Simulation summary

## orthorhombic Na4TlI5 (100) surface [Immm, no. 71], thickness t = 9.1 Å
WC results
remark: doubtful: it includes the strain energy of another functional's geometry
surface energy: 0.23 J/m2

## monoclinic Zr2TiN2 (100) surface [C2/m, no. 12], thickness t = 9.2 Å
r²SCAN results
surface energy: 2.80 J/m2

## hexagonal GdGa2 (10-11) surface [P6/mmm, no. 191], thickness t = 10.8 Å
HSE results
remark: doubtful: it includes the strain energy of another functional's geometry
surface energy: 1.11 J/m2

## Cs2Ga3 [I4/mmm], (101) surface, 17.3 Å film
r2SCAN+SOC results
remark: doubtful: it includes the strain energy of another functional's geometry
surface energy: 0.14 J/m2

## tetragonal Al4PAs2Sb (100) surface [I-42m, no. 121], thickness t = 5.7 Å
HSE results
surface energy: 0.51 J/m2

## monoclinic IrSnSe (100) surface [P21/c, no. 14], thickness t = 11.8 Å
HSE results
remark: doubtful: it includes the strain energy of another functional's geometry
surface energy: 1.18 J/m2

## rhombohedral BaCa6 (10-10) surface [R-3, no. 148], thickness t = 14.2 Å
PET-MAD-S 1.6 (machine-learned potential) results
surface energy: 0.49 J/m2

## monoclinic Cu2CdGeSSe3 (010) surface [Cm, no. 8], thickness t = 16.0 Å
HSE results
surface energy: 0.45 J/m2

## rhombohedral MgPbS2 (11-20) surface [R-3m, no. 166], thickness t = 9.7 Å
PET-OMat-S (machine-learned potential) results
surface energy: 0.53 J/m2

## rhombohedral Fe3Ga2 (11-20) surface [R-3m, no. 166], thickness t = 6.1 Å
GGA-PBEsol results
surface energy: 2.05 J/m2

## monoclinic Ti2Nb3N5 (001) surface [C2/m, no. 12], thickness t = 9.7 Å
HSE results
remark: doubtful: it includes the strain energy of another functional's geometry
surface energy: 1.87 J/m2

## orthorhombic Cu2Al (001) surface [Cmcm, no. 63], thickness t = 4.2 Å
WC results
remark: doubtful: it includes the strain energy of another functional's geometry
surface energy: 1.60 J/m2

## RuRhPtAl3 [Amm2], (010) surface, 6.2 Å film
PET-OMAD-S (machine-learned potential) results
surface energy: 2.05 J/m2

## VIrCuGa [F-43m], (110) surface, 18.9 Å film
GGA-PBEsol results
surface energy: 1.97 J/m2

## Sc4PtNi2Au [R-3m], (11-20) surface, 11.4 Å film
HSE results
remark: doubtful: it includes the strain energy of another functional's geometry
surface energy: 1.28 J/m2

## orthorhombic MgAu6Zn5 (001) surface [Immm, no. 71], thickness t = 19.7 Å
BEEF-vdW results
remark: doubtful: it includes the strain energy of another functional's geometry
surface energy: 0.68 J/m2

## monoclinic HfAu5 (100) surface [C2/m, no. 12], thickness t = 4.4 Å
r²SCAN results
surface energy: 1.05 J/m2

## BaCuBiAs [P4/nmm], (100) surface, 4.4 Å film
DFT-LDA results
remark: doubtful: it includes the strain energy of another functional's geometry
surface energy: 0.64 J/m2

## Ba2Pb [Pnma], (001) surface, 15.9 Å film
GGA-PBEsol results
surface energy: 0.71 J/m2

## triclinic Sc5SeS5 (010) surface [P-1, no. 2], thickness t = 5.5 Å
GGA-PBEsol results
surface energy: 1.67 J/m2

## tetragonal MgIr4 (110) surface [I4/m, no. 87], thickness t = 4.3 Å
r2SCAN+rVV10 results
surface energy: 3.10 J/m2

## triclinic ZrTiSi4 (010) surface [P-1, no. 2], thickness t = 10.0 Å
HSE results
remark: doubtful: it includes the strain energy of another functional's geometry
surface energy: 1.80 J/m2

## trigonal CaLa2Te3 (10-10) surface [P-3m1, no. 164], thickness t = 15.5 Å
r2SCAN+SOC results
surface energy: 0.95 J/m2

## rhombohedral Sc2BiS (11-20) surface [R-3m, no. 166], thickness t = 7.6 Å
HSE results
remark: doubtful: it includes the strain energy of another functional's geometry
surface energy: 0.85 J/m2